When an O atom (bonded to 4 Zn; 3.72 Å from the defect) at an O vacancy holding one H (charge +1; as H on metal; the missing O was bonded to 1 In and 3 Zn; nearest metals Zn at 1.9 Å, In at 1.9 Å, Zn at 2.0 Å, Zn at 3.1 Å and Zn at 3.2 Å) in amorphous InGaZnO4 of low density (4.75 g/cm³) is calculated with LAK on r2SCAN geometries (remark: such values missed their lab check; a learned potential made the glass), the ¹⁷O QCC (C_Q) is -2.65 MHz.
When an O atom (bonded to 1 In, 1 Ga and 1 Zn; 3.55 Å from the defect) at an O vacancy (charge +2; the missing O was bonded to 2 In and 2 Zn; nearest metals Zn at 2.2 Å, Zn at 2.4 Å, In at 2.5 Å, In at 2.7 Å and Ga at 2.9 Å) in amorphous In-Ga-Zn-O (In:Ga:Zn = 2:1:1) is calculated with LAK on r2SCAN geometries (remark: such values missed their lab check; a learned potential made the glass; includes a lasting rearrangement of the glass), the ¹⁷O QCC (C_Q) is 5.16 MHz.
We ran LAK on r2SCAN geometries on an O atom (bonded to 3 In and 1 Ga; 3.76 Å from the defect) at an O vacancy (charge 0; the missing O was bonded to 4 In; nearest metals In at 1.9 Å, In at 2.1 Å, In at 2.3 Å, In at 3.0 Å and Ga at 3.2 Å) in amorphous indium-gallium oxide (3:1 In:Ga) (remark: such values missed their lab check; a learned potential made the glass; it may ionize in a larger cell) and found that its ¹⁷O QCC (C_Q) is 2.14 MHz.
When an O atom (bonded to 3 In and 1 Ga; 3.20 Å from the defect) at an O vacancy (charge 0; the missing O was bonded to 1 In and 2 Ga; nearest metals In at 1.7 Å, Ga at 1.8 Å, Ga at 2.5 Å, Ga at 3.3 Å and In at 3.4 Å) in amorphous indium-gallium oxide (2:1 In:Ga) is calculated with LAK on r2SCAN geometries (remark: such values missed their lab check; a learned potential made the glass; includes a lasting rearrangement of the glass), the ¹⁷O QCC (C_Q) is 3.07 MHz.
We ran DFT (r2SCAN) on an O atom (bonded to 1 In and 3 Zn; 3.72 Å from the defect) at interstitial H (charge +1; as a hydroxyl; nearest metals Zn at 2.3 Å, Zn at 2.4 Å, Zn at 2.4 Å, In at 2.5 Å and Ga at 3.0 Å) in amorphous In-Ga-Zn oxide (In:Ga:Zn = 4:2:3) (remark: such values missed their lab check; a learned potential made the glass) and found that its ¹⁷O QCC (C_Q) is -3.27 MHz and its asymmetry parameter η of the electric field gradient tensor is 0.57.
We ran DFT (r2SCAN) on an O atom (bonded to 2 In and 1 Ga; 2.53 Å from the defect) at interstitial H (charge -1; as H on metal; nearest metals Ga at 1.8 Å, In at 2.0 Å, In at 2.7 Å, In at 3.1 Å and In at 3.4 Å) in amorphous indium-gallium oxide (1:1 In:Ga) (remark: such values missed their lab check; a learned potential made the glass; usually not the lowest form at this charge; includes a lasting rearrangement of the glass) and found that its ¹⁷O QCC (C_Q) is 4.93 MHz and its asymmetry parameter η of the electric field gradient tensor is 0.69.
When an O atom (neighbours Ga at 1.84 Å (which has 4 O), Zn at 1.96 Å (4 O), In at 2.01 Å (5 O); 2.9 Å from the defect) at an O vacancy holding one H (charge +1; as H on metal; the missing O was bonded to 2 In and 2 Zn; nearest metals Zn at 1.7 Å, In at 2.5 Å, In at 2.7 Å, Zn at 2.8 Å and Ga at 3.1 Å) in amorphous In-Ga-Zn oxide (In:Ga:Zn = 5:1:3) is calculated with DFT (r2SCAN) (remark: such values missed their lab check; a learned potential made the glass; includes a lasting rearrangement of the glass), the ¹⁷O QCC (C_Q) is 4.69 MHz and the asymmetry parameter η of the electric field gradient tensor is 0.48.
We ran DFT (r2SCAN) on an O atom (bonded to 1 In, 1 Ga and 1 Zn; 3.47 Å from the defect) at an O vacancy holding one H (charge +1; as H on metal; the missing O was bonded to 2 In and 1 Ga; nearest metals In at 2.0 Å, In at 2.1 Å, Ga at 3.0 Å, In at 3.3 Å and Zn at 3.3 Å) in amorphous In-Ga-Zn oxide (In:Ga:Zn = 1:2:1) (remark: such values missed their lab check; a learned potential made the glass) and found that its ¹⁷O QCC (C_Q) is 5.20 MHz and its asymmetry parameter η of the electric field gradient tensor is 0.47.